Relaxed structures from a DFT study of MgCp2 adsorbed on bare TiN(100)

They can include metastable forms and reference structures, such as a clean host or a free molecule. Learned potentials proposed many of the starting structures, and made any amorphous part.

A slab (C10H10MgN52Ti52), relaxed in r2SCAN+rVV10 with the first 52 atoms held:
125
Lattice="10.77 0 0 0 10.77 0 0 0 27" pbc="T T F"
N 0 0 5
Ti 2.071 0.414 5
N 4.142 0.828 5
Ti 6.213 1.243 5
N 8.285 1.657 5
Ti 10.356 2.071 5
N 1.657 2.485 5
Ti 3.728 2.9 5
N 5.799 3.314 5
Ti 7.87 3.728 5
N 9.941 4.142 5
Ti 1.243 4.557 5
N 3.314 4.971 5
Ti 5.385 5.385 5
N 7.456 5.799 5
Ti 9.527 6.213 5
N 0.828 6.628 5
Ti 2.9 7.042 5
N 4.971 7.456 5
Ti 7.042 7.87 5
N 9.113 8.285 5
Ti 0.414 8.699 5
N 2.485 9.113 5
Ti 4.557 9.527 5
N 6.628 9.941 5
Ti 8.699 10.356 5
Ti 0 0 7.112
N 2.071 0.414 7.112
Ti 4.142 0.828 7.112
N 6.213 1.243 7.112
Ti 8.285 1.657 7.112
N 10.356 2.071 7.112
Ti 1.657 2.485 7.112
N 3.728 2.9 7.112
Ti 5.799 3.314 7.112
N 7.87 3.728 7.112
Ti 9.941 4.142 7.112
N 1.243 4.557 7.112
Ti 3.314 4.971 7.112
N 5.385 5.385 7.112
Ti 7.456 5.799 7.112
N 9.527 6.213 7.112
Ti 0.828 6.628 7.112
N 2.9 7.042 7.112
Ti 4.971 7.456 7.112
N 7.042 7.87 7.112
Ti 9.113 8.285 7.112
N 0.414 8.699 7.112
Ti 2.485 9.113 7.112
N 4.557 9.527 7.112
Ti 6.628 9.941 7.112
N 8.699 10.356 7.112
N 0 0 9.237
Ti 2.074 0.416 9.204
N 4.145 0.829 9.244
Ti 6.217 1.24 9.236
N 8.286 1.657 9.241
N 1.655 2.484 9.246
Ti 3.722 2.89 9.223
N 5.798 3.313 9.234
Ti 7.879 3.716 9.22
N 9.946 4.141 9.244
Ti 1.242 4.551 9.228
N 3.312 4.97 9.236
Ti 5.382 5.389 9.212
N 7.455 5.798 9.233
Ti 9.529 6.208 9.222
N 0.83 6.628 9.24
Ti 2.901 7.049 9.219
N 4.97 7.459 9.236
Ti 7.037 7.876 9.213
N 9.113 8.285 9.239
Ti 0.421 8.701 9.224
N 2.487 9.115 9.241
Ti 4.551 9.533 9.223
N 6.628 9.943 9.237
Ti 8.699 10.369 9.228
Ti 10.356 2.069 9.295
Ti 5.783 3.324 11.216
Ti 9.935 4.187 11.24
Ti 3.31 4.982 11.225
Ti 7.445 5.802 11.217
Ti 0.837 6.64 11.231
Ti 4.968 7.455 11.225
Ti 9.107 8.275 11.227
Ti 6.631 9.932 11.224
Ti 0.021 10.708 11.228
N 2.067 0.417 11.275
Ti 4.135 0.821 11.285
Ti 8.243 1.657 11.268
Ti 1.72 2.479 11.258
N 3.735 2.918 11.35
N 7.858 3.74 11.344
Ti 2.496 9.13 11.255
N 4.567 9.513 11.346
N 6.208 1.242 11.386
N 1.249 4.567 11.392
N 5.384 5.389 11.377
N 9.523 6.212 11.389
N 2.904 7.044 11.386
N 7.039 7.869 11.378
N 0.415 8.694 11.378
N 8.697 10.343 11.388
N 10.369 2.063 11.52
H 7.28 1.905 13.472
Mg 10.439 1.94 13.59
H 4.656 10.678 13.767
C 3.632 0.233 13.898
H 8.457 4.301 13.898
H 2.526 9.06 14.044
C 3.211 1.55 14.086
C 8.13 2.103 14.119
H 3.841 2.427 14.098
C 2.51 10.146 14.061
C 1.405 0.161 14.403
C 1.823 1.539 14.391
C 8.712 3.373 14.388
H 0.456 10.543 14.754
C 8.699 1.165 15.02
H 1.378 2.338 14.982
H 8.446 0.116 15.081
C 9.637 3.211 15.443
C 9.625 1.849 15.837
H 10.237 3.995 15.884
H 10.234 1.409 16.613

A slab (C10H10MgN52Ti52), relaxed in rev-vdW-DF2 with the first 52 atoms held:
125
Lattice="10.7851 0 0 0 10.7851 0 0 0 27.0378" pbc="T T F"
N 0 0 5.007
Ti 2.074 0.415 5.007
N 4.148 0.829 5.007
Ti 6.222 1.245 5.007
N 8.297 1.659 5.007
Ti 10.37 2.074 5.007
N 1.659 2.489 5.007
Ti 3.733 2.904 5.007
N 5.807 3.319 5.007
Ti 7.881 3.733 5.007
N 9.955 4.148 5.007
Ti 1.245 4.563 5.007
N 3.319 4.978 5.007
Ti 5.393 5.393 5.007
N 7.466 5.807 5.007
Ti 9.54 6.222 5.007
N 0.829 6.637 5.007
Ti 2.904 7.052 5.007
N 4.978 7.466 5.007
Ti 7.052 7.881 5.007
N 9.126 8.297 5.007
Ti 0.415 8.711 5.007
N 2.489 9.126 5.007
Ti 4.563 9.54 5.007
N 6.637 9.955 5.007
Ti 8.711 10.37 5.007
Ti 0 0 7.122
N 2.074 0.415 7.122
Ti 4.148 0.829 7.122
N 6.222 1.245 7.122
Ti 8.297 1.659 7.122
N 10.37 2.074 7.122
Ti 1.659 2.489 7.122
N 3.733 2.904 7.122
Ti 5.807 3.319 7.122
N 7.881 3.733 7.122
Ti 9.955 4.148 7.122
N 1.245 4.563 7.122
Ti 3.319 4.978 7.122
N 5.393 5.393 7.122
Ti 7.466 5.807 7.122
N 9.54 6.222 7.122
Ti 0.829 6.637 7.122
N 2.904 7.052 7.122
Ti 4.978 7.466 7.122
N 7.052 7.881 7.122
Ti 9.126 8.297 7.122
N 0.415 8.711 7.122
Ti 2.489 9.126 7.122
N 4.563 9.54 7.122
Ti 6.637 9.955 7.122
N 8.711 10.37 7.122
N 0 -0.001 9.249
Ti 2.079 0.417 9.217
Ti 6.225 1.242 9.245
Ti 3.729 2.893 9.231
N 5.806 3.318 9.247
Ti 7.89 3.721 9.232
Ti 1.244 4.558 9.237
N 3.317 4.978 9.25
Ti 5.39 5.396 9.222
N 7.466 5.806 9.247
Ti 9.543 6.217 9.23
Ti 2.905 7.06 9.229
N 4.977 7.47 9.249
Ti 7.047 7.885 9.222
Ti 0.422 8.712 9.232
Ti 4.557 9.547 9.233
N 6.637 9.957 9.25
Ti 8.711 10.383 9.237
N 4.15 0.83 9.255
N 8.297 1.658 9.252
Ti 10.369 2.072 9.298
N 1.658 2.488 9.258
N 9.959 4.147 9.256
N 0.831 6.637 9.253
N 9.126 8.297 9.252
N 2.49 9.128 9.253
Ti 5.793 3.329 11.231
Ti 3.316 4.989 11.239
Ti 7.457 5.81 11.233
Ti 0.838 6.648 11.246
Ti 4.977 7.465 11.24
Ti 9.12 8.287 11.242
Ti 6.641 9.944 11.237
Ti 0.019 10.725 11.239
N 2.068 0.418 11.301
Ti 4.14 0.823 11.299
Ti 8.256 1.658 11.283
Ti 1.718 2.485 11.269
Ti 9.95 4.191 11.253
Ti 2.499 9.142 11.27
N 6.215 1.243 11.395
N 3.74 2.921 11.365
N 7.871 3.744 11.366
N 1.25 4.572 11.406
N 5.392 5.396 11.391
N 9.538 6.22 11.402
N 2.908 7.054 11.4
N 7.05 7.879 11.393
N 0.415 8.707 11.393
N 4.573 9.527 11.361
N 8.709 10.357 11.4
N 10.382 2.067 11.536
H 7.262 1.803 13.459
Mg 10.448 1.921 13.62
H 4.755 0.087 13.757
C 3.7 0.329 13.893
H 8.38 4.212 14.017
H 2.749 9.077 14.038
C 3.182 1.61 14.126
C 8.114 1.987 14.12
H 3.748 2.539 14.144
C 2.646 10.165 14.074
C 1.493 0.072 14.461
C 1.801 1.483 14.467
C 8.654 3.262 14.469
H 0.566 10.393 14.801
C 8.698 1.015 14.986
H 8.472 10.735 14.986
H 1.322 2.228 15.114
C 9.567 3.07 15.537
C 9.587 1.685 15.86
H 10.137 3.853 16.034
H 10.195 1.219 16.633

A slab (C10H10MgN52Ti52), relaxed in vdW-DF2 with the first 52 atoms held:
125
Lattice="11.0371 0 0 0 11.0371 0 0 0 27.6696" pbc="T T F"
N 0 0 5.124
Ti 2.122 0.424 5.124
N 4.245 0.849 5.124
Ti 6.367 1.274 5.124
N 8.491 1.698 5.124
Ti 10.613 2.122 5.124
N 1.698 2.547 5.124
Ti 3.821 2.972 5.124
N 5.943 3.396 5.124
Ti 8.065 3.821 5.124
N 10.188 4.245 5.124
Ti 1.274 4.67 5.124
N 3.396 5.094 5.124
Ti 5.519 5.519 5.124
N 7.641 5.943 5.124
Ti 9.763 6.367 5.124
N 0.849 6.792 5.124
Ti 2.972 7.217 5.124
N 5.094 7.641 5.124
Ti 7.217 8.065 5.124
N 9.339 8.491 5.124
Ti 0.424 8.915 5.124
N 2.547 9.339 5.124
Ti 4.67 9.763 5.124
N 6.792 10.188 5.124
Ti 8.915 10.613 5.124
Ti 0 0 7.288
N 2.122 0.424 7.288
Ti 4.245 0.849 7.288
N 6.367 1.274 7.288
Ti 8.491 1.698 7.288
N 10.613 2.122 7.288
Ti 1.698 2.547 7.288
N 3.821 2.972 7.288
Ti 5.943 3.396 7.288
N 8.065 3.821 7.288
Ti 10.188 4.245 7.288
N 1.274 4.67 7.288
Ti 3.396 5.094 7.288
N 5.519 5.519 7.288
Ti 7.641 5.943 7.288
N 9.763 6.367 7.288
Ti 0.849 6.792 7.288
N 2.972 7.217 7.288
Ti 5.094 7.641 7.288
N 7.217 8.065 7.288
Ti 9.339 8.491 7.288
N 0.424 8.915 7.288
Ti 2.547 9.339 7.288
N 4.67 9.763 7.288
Ti 6.792 10.188 7.288
N 8.915 10.613 7.288
Ti 2.128 0.428 9.442
Ti 3.815 2.957 9.449
Ti 5.517 5.522 9.437
Ti 9.765 6.359 9.447
Ti 2.974 7.225 9.442
Ti 7.211 8.068 9.438
Ti 0.43 8.916 9.448
N -0.001 -0.001 9.476
N 4.247 0.849 9.478
Ti 6.37 1.271 9.466
N 8.491 1.697 9.479
Ti 10.61 2.12 9.527
N 1.696 2.546 9.483
N 5.942 3.396 9.473
Ti 8.078 3.803 9.455
N 10.193 4.242 9.486
Ti 1.272 4.662 9.455
N 3.395 5.094 9.475
N 7.641 5.94 9.475
N 0.851 6.792 9.479
N 5.093 7.644 9.475
N 9.338 8.489 9.479
N 2.548 9.341 9.476
Ti 4.663 9.774 9.453
N 6.792 10.189 9.477
Ti 8.913 10.63 9.455
Ti 1.762 2.546 11.535
Ti 5.923 3.412 11.498
Ti 10.185 4.297 11.526
Ti 3.391 5.11 11.506
Ti 7.628 5.943 11.505
Ti 0.861 6.808 11.514
Ti 5.093 7.639 11.51
Ti 9.329 8.476 11.511
Ti 2.562 9.351 11.528
Ti 6.795 10.169 11.507
Ti 0.016 10.968 11.507
N 2.116 0.421 11.566
Ti 4.243 0.839 11.572
N 6.363 1.273 11.645
Ti 8.443 1.696 11.556
N 3.825 2.989 11.616
N 8.056 3.832 11.627
N 5.517 5.523 11.645
N 7.215 8.061 11.647
N 0.424 8.913 11.648
N 4.676 9.752 11.629
N 8.911 10.596 11.649
N 1.281 4.681 11.659
N 9.762 6.363 11.655
N 2.976 7.219 11.652
N 10.63 2.112 11.864
H 7.462 1.793 13.811
Mg 10.69 1.961 13.985
H 4.851 0.495 14.126
C 3.786 0.604 14.295
C 3.121 1.815 14.54
C 8.297 1.946 14.482
H 3.566 2.799 14.52
H 8.522 4.175 14.523
H 3.103 9.51 14.51
C 2.868 10.566 14.56
C 1.772 1.525 14.944
C 8.808 3.211 14.915
C 1.656 0.076 14.984
H 8.675 10.911 15.244
C 8.884 0.932 15.304
H 0.801 10.553 15.336
H 1.265 2.188 15.638
C 9.702 2.972 15.995
C 9.739 1.568 16.239
H 10.24 3.727 16.549
H 10.332 1.073 16.993
